HF-adsorbed a-Al2O3 (7.2 HF/nm², initially bare surface), 1.11 nm² surface cell
functional: r²SCAN+rVV10
remark: a rebuilt layer, which a real surface needn't reach; from a provisional projection; one patch of a glass that a learned potential made
mean H-O ICOHP for added hydrogen bonded to 1 O: -9.24 eV
mean H-O bond order (ICOBI) for added H bonded to 1 O: 0.76

a rearranged form of fluorinated wurtzite ZnO(10-10), with F, after adsorbing 4.5 HF per nm², 1.34 nm² cell
functional: r²SCAN+rVV10
remark: a rebuilt layer, which a real surface needn't reach; from a provisional projection
mean H-O ICOHP for added hydrogen bonded to 1 O: -9.45 eV
mean H-O bond order (ICOBI) for added H bonded to 1 O: 0.76

initially bare (110)-oriented rutile TiO2 after a surface uptake of 7.8 × 10¹⁴ HBr/cm², 1.15 nm² surface cell
functional: r²SCAN+rVV10
remark: from a provisional projection; sensitive to the slab's thickness
mean H-O ICOHP for added hydrogen bonded to 1 O: -8.75 eV
mean H-O bond order (ICOBI) for added H bonded to 1 O: 0.69

a rearranged form of bare monoclinic HfO2(001), after adsorbing 0.9 HBr per nm², 1.05 nm² cell
functional: r²SCAN+rVV10
remark: from a provisional projection
mean H-O ICOHP for added hydrogen bonded to 1 O: -9.25 eV
mean H-O bond order (ICOBI) for added H bonded to 1 O: 0.79

reorganized amorphous SiO2 surface with OH termination after HCl adsorption to a coverage of 4.1 nm⁻², 1.45 nm² surface cell
functional: r²SCAN+rVV10
remark: a rebuilt layer, which a real surface needn't reach; from a provisional projection; one patch of a glass that a learned potential made
mean H-O ICOHP for added hydrogen bonded to 1 O: -8.70 eV
mean H-O bond order (ICOBI) for added H bonded to 1 O: 0.69

otherwise bare In2O3(111) slab in the bixbyite structure carrying 5.1 adsorbed HBr per nm², 1.78 nm² surface cell
functional: r²SCAN+rVV10
remark: a rebuilt layer, which a real surface needn't reach; from a provisional projection
mean H-O ICOHP for added hydrogen bonded to 1 O: -8.94 eV
mean H-O bond order (ICOBI) for added H bonded to 1 O: 0.74